r2SCAN run on Ni3RuCo4Si3Ge (Pm) finished: Ru–neighbour distance averaged over the 13 closest atoms = 2.587 Å, Ni–neighbour distance averaged over the 13 closest atoms = 2.563 Å
HSE06 run on HfIrCoAl(110) (F-43m), slab thickness = 8.7 Å (remark: doubtful: it includes the strain energy of another functional's geometry) finished: surface energy = 2.3 J m⁻²
PBEsol run on Al3B2P4As(010) (Cm), slab thickness = 7.1 Å finished: calculated direct band gap = 0.960 eV
r2SCAN+rVV10 run on TiFe4In (F-43m) (remark: doubtful) finished: density of states N(E) averaged over approximately EF ± 0.4 eV = 0.765 states/eV per atom, spin polarization near the Fermi level = -32.32 %, highest spin moment of any atom = 2.435 μB
MS-B86bl run on HfZrCSi(110) (P4/mmm), slab thickness = 10.0 Å (remark: doubtful: it includes the strain energy of another functional's geometry) finished: surface energy = 0.8 J m⁻²
PBEsol run on Sr3Ca3HfO8 (C2/m) finished: static dielectric constant κ = 17
PBEsol run on Ru7Co3 (P-6m2), Mn replacing Co (Mn_Co) (site 1 of 2), Mn doping level: 16.7% finished: density of states N(E) averaged over approximately EF ± 0.4 eV = 1.000 states/eV per atom, spin polarization near the Fermi level = -4.00 %, highest spin moment of any atom = 1.194 μB
PBEsol run on PbSe2 (Pa-3), Cl replacing Se (Cl_Se), 1-in-16 replacement finished: substitutional energy = -0.9 eV
r2SCAN run on SrBeAsH (P4/nmm), neutral H monovacancy (V_H), 32 atoms per supercell finished: average nearest-neighbor outward relaxation at the defect site = 0.140 Å, largest displacement of a host atom = 0.157 Å
MS-B86bl run on PuZn2 (Fd-3m), Hf replacing Pu (Hf_Pu), 1-in-8 replacement finished: density of states N(E) averaged over approximately EF ± 0.4 eV = 1.579 states/eV per atom, spin polarization near the Fermi level = 67.38 %, total spin moment ms of the cell = 39.01 μB, highest spin moment of any atom = 5.292 μB
r2SCAN run on orthorhombic InS (Pnnm), Pt replacing In (Pt_In), 1-in-16 replacement (remark: doubtful) finished: substitutional energy = 2.4 eV
rev-vdW-DF2 run on Hf3NbMn8 (P3m1), Mo replacing Hf (Mo_Hf) (next to 1 Hf, 12 Mn and 3 Nb), 1-in-9 replacement finished: density of states N(E) averaged over approximately EF ± 0.4 eV = 1.389 states/eV per atom, spin polarization near the Fermi level = 1.79 %, highest spin moment of any atom = 0.394 μB
HSE06 run on MoCr4Pt (F-43m), Fe replacing Cr (Fe_Cr), 1-in-16 replacement (remark: doubtful: the cell isn't fully relaxed) finished: density of states N(E) averaged over approximately EF ± 0.4 eV = 0.662 states/eV per atom
r2SCAN+D3(BJ) run on Hf3Se4Te2 (C2/m), neutral Se interstitial (Se_i), pure-element reservoirs, 27-atom supercell finished: formation energy E_f = 1.5 eV
r2SCAN run on Pd6In3Sn5 (Cm) finished: density of states N(E) averaged over approximately EF ± 0.4 eV = 0.352 states/eV per atom, mixing enthalpy with respect to C2/m Pd3In4 and C2/m Pd3Sn4 = -17.29 meV/atom
HSE06 run on Hf2AgS4 (Fd-3m) finished: E_form = -1.4 eV atom⁻¹
HSE06 run on FrLiMgTe2 (I-4m2), Cs replacing Fr (Cs_Fr), 1-in-5 replacement finished: calculated max. energy gap near EF = 3.125 eV, calculated E_gap (HOMO-LUMO) = 3.125 eV
TASK run on HfS3 (P21/m), Rh replacing Hf (Rh_Hf), 1-in-8 replacement finished: total spin moment ms of the cell = 1.003 μB, highest spin moment of any atom = 0.177 μB
PBEsol run on Ru2AgCu3(110) (Amm2), slab thickness = 4.4 Å finished: electron work function = 4.9 eV
PET-OMAD-S (machine-learned potential) run on W2Al3Ge (Amm2) finished: E_form = 0.0 eV atom⁻¹
HSE06 run on Ga6P5Sb(010) (Cm), slab thickness = 17.6 Å finished: conduction band minimum below the vacuum level = 4.1 eV
PET-OMat-S (machine-learned potential) run on Au5Ag4(100) (I4/mmm), slab thickness = 4.3 Å finished: surface energy = 1.0 J m⁻²
PET-OMAD-S (machine-learned potential) run on In2Al3Ga3P6Sb2 (Cm) finished: longitudinal sound speed in the polycrystalline material = 5.092 km/s, polycrystalline transverse sound velocity = 2.731 km/s, θD from elastic constants = 316.9 K
r2SCAN run on Cs2SnCl2At2(100) (I4/mmm), slab thickness = 11.1 Å finished: conduction band minimum below the vacuum level = 2.8 eV
MEAM (force field) run on Ni7Al3 (C2/m) (remark: without LO-TO splitting) finished: maximum zone-center phonon frequency (no LO-TO splitting) = 478 1/cm
PBEsol run on L21 TiCo2Ge(110), slab thickness = 4.1 Å finished: magnetization M = 0.0 μ_B/atom
LDA run on Ti5Ru3 (P4/mmm) (remark: doubtful: it includes the strain energy of another functional's geometry) finished: E_form = -0.6 eV atom⁻¹
LDA run on B6As5Sb (Pm), Ga replacing B (Ga_B) (site 6 of 6), 1-in-24 replacement (remark: doubtful: it includes the strain energy of another functional's geometry) finished: substitutional energy = 0.7 eV
r2SCAN+rVV10 run on MgTa3Fe8 (P3m1), neutral Fe monovacancy (V_Fe) (site 2 of 4), 36 atoms per supercell finished: density of states N(E) averaged over approximately EF ± 0.4 eV = 0.734 states/eV per atom, spin polarization near the Fermi level = 6.57 %, total spin moment ms of the cell = 45.22 μB, highest spin moment of any atom = 2.641 μB
PBEsol run on YInGaN3 (P21) finished: E_form = -0.7 eV atom⁻¹
HISS run on rock-salt ScSe (Fm-3m), (110) surface, 21.0 Å film finished: density of states N(E) averaged over approximately EF ± 0.2 eV = 0.477 states/eV per atom
PBEsol run on SrCa2Te3 (Immm) finished: calculated direct band gap = 2.160 eV